Compound	Space group	Case	Method	Remark	Result
monoclinic MoVH	Cm	-	SevenNet-0 (machine-learned potential)	without LO-TO splitting	highest-frequency Γ mode without LO–TO splitting 1361 cm^-1
hexagonal PtSrSb	P-6m2	neutral Sb-on-Pt antisite (Sb_Pt), 24-atom supercell, +0.75% in-plane biaxial strain, (0001)-oriented in the ordered crystal's frame	r2SCAN	-	density of states within about 0.4 eV of the Fermi energy 0.396 states/eV per atom
Li4AgCuSb2	R3m	(11-20) surface, 4.6 Å film	PBE	-	electron affinity 2.86 eV
monoclinic SnSiO4	P21	-	PBE+D3(BJ)	doubtful	harmonic average of the effective mass of holes over crystal directions 4.635 m_0
rhombohedral Sn2AlCuO6	R3	Cd incorporated on the Al sublattice (Cd_Al), 1 out of 4	PBE	-	substitutional energy 4.30 eV
tetragonal NiCo2Fe3	P4/mmm	-	PBEsol	doubtful: it includes the strain energy of another functional's geometry	E_f 0.04 eV atom⁻¹
orthorhombic NiIrSi2	Pmc21	(010) surface, 12.0 Å thick film	PBE	-	E_surf 2.59 J/m²
TiSiO4	P2	Al substituting for Ti (site 2 of 2), 1 in 6	PBE	-	total spin moment per cell 1 Bohr magnetons; largest atomic spin magnetic moment 0.113 Bohr magnetons